DFT results

Task: estimate the PET-MAD-S 1.6 (machine-learned potential) result for TaTi3Zn2Si2 (Cmcm).
Answer: modulus of rigidity (Hill average) 53.99 GPa, isotropic Young's modulus in the Voigt–Reuss–Hill (VRH) scheme 143.0 GPa, highest zone-center phonon frequency of the computed cell 377.5 cm⁻¹ and ΔE relative to the Fmm2 configuration -15.00 meV atom⁻¹

Q: What does GGA-PBE give for NbAs (I41md)?
A: The modulus of rigidity (Hill average) is 83.15 GPa, the isotropic Young's modulus in the Voigt–Reuss–Hill (VRH) scheme is 213.2 GPa, the elastic constant C11 is 269.4 GPa, the elastic constant C12 is 141.3 GPa, the elastic constant C13 is 112.0 GPa and the elastic constant C33 is 215.4 GPa.

Q: What does SevenNet-l3i5 (machine-learned potential) give for ordered Mo0.5W0.5O2 (Pc) (remark: doubtful: it relaxed to a cell whose proportions differ from the given one's by over 8%)?
A: The modulus of rigidity (Hill average) is 53.53 GPa, the isotropic Young's modulus in the Voigt–Reuss–Hill (VRH) scheme is 148.2 GPa, the Hill-averaged Poisson ratio is 0.384, the longitudinal sound velocity vl (polycrystalline) is 5.922 km/s, the S-wave velocity of the polycrystalline material is 2.567 km/s and the ΘD (elastic) is 380.1 K.

Q: What does EAM (force field) give for Cu2AgPt (R-3m)?
A: The modulus of rigidity (Hill average) is 42.15 GPa, the isotropic Young's modulus in the Voigt–Reuss–Hill (VRH) scheme is 114.7 GPa, the elastic constant C11 is 220.5 GPa, the elastic constant C12 is 116.0 GPa, the elastic constant C13 is 87.34 GPa and the elastic constant C33 is 217.5 GPa.

Task: estimate the MACE-MPA-0 (machine-learned potential) result for Co4WTi (F-43m).
Answer: modulus of rigidity (Hill average) 80.85 GPa, isotropic Young's modulus in the Voigt–Reuss–Hill (VRH) scheme 214.8 GPa, elastic constant C11 299.8 GPa, elastic constant C12 162.9 GPa, elastic constant C44 90.37 GPa and Hill-averaged Poisson ratio 0.328

Task: estimate the SevenNet-l3i5 (machine-learned potential) result for Cu2IrPt (R3m).
Answer: modulus of rigidity (Hill average) 71.15 GPa, isotropic Young's modulus in the Voigt–Reuss–Hill (VRH) scheme 192.9 GPa, elastic constant C11 387.2 GPa, elastic constant C12 204.9 GPa, elastic constant C13 127.6 GPa and elastic constant C33 330.8 GPa

Task: estimate the PET-OMat-S+D3(BJ) (machine-learned potential) result for ScAgBr4 (P2/m).
Answer: modulus of rigidity (Hill average) 7.87 GPa, isotropic Young's modulus in the Voigt–Reuss–Hill (VRH) scheme 20.55 GPa and Hill-averaged Poisson ratio 0.305

Task: estimate the SevenNet-l3i5 (machine-learned potential) result for Hf2LaKO6 (Pmm2).
Answer: modulus of rigidity (Hill average) 75.84 GPa, isotropic Young's modulus in the Voigt–Reuss–Hill (VRH) scheme 193.9 GPa, Hill-averaged Poisson ratio 0.279, longitudinal sound velocity vl (polycrystalline) 5.776 km/s, S-wave velocity of the polycrystalline material 3.200 km/s and ΘD (elastic) 438.8 K

Q: What does PET-OMAD-S (machine-learned potential) give for TaHf5CN5 (P3m1)?
A: The modulus of rigidity (Hill average) is 150.2 GPa, the isotropic Young's modulus in the Voigt–Reuss–Hill (VRH) scheme is 378.1 GPa, the elastic constant C11 is 445.2 GPa, the elastic constant C12 is 143.1 GPa, the elastic constant C13 is 193.9 GPa and the elastic constant C33 is 400.9 GPa.

Q: What does PET-OMat-S (machine-learned potential) give for Li2Mg4PtNi (R-3m)?
A: The modulus of rigidity (Hill average) is 31.49 GPa, the isotropic Young's modulus in the Voigt–Reuss–Hill (VRH) scheme is 80.71 GPa, the elastic constant C11 is 113.2 GPa, the elastic constant C12 is 41.65 GPa, the elastic constant C13 is 30.47 GPa and the elastic constant C33 is 122.7 GPa.

Q: What does MACE-MPA-0 (machine-learned potential) give for CuAg2Co (P2/m)?
A: The modulus of rigidity (Hill average) is 42.40 GPa, the isotropic Young's modulus in the Voigt–Reuss–Hill (VRH) scheme is 113.3 GPa, the Hill-averaged Poisson ratio is 0.337, the longitudinal sound velocity vl (polycrystalline) is 4.286 km/s, the S-wave velocity of the polycrystalline material is 2.127 km/s and the ΘD (elastic) is 288.3 K.

Task: estimate the EAM (force field) result for AlPt4Ti (F-43m).
Answer: modulus of rigidity (Hill average) 37.91 GPa, isotropic Young's modulus in the Voigt–Reuss–Hill (VRH) scheme 105.7 GPa, elastic constant C11 211.9 GPa, elastic constant C12 142.7 GPa, elastic constant C44 40.27 GPa and Hill-averaged Poisson ratio 0.394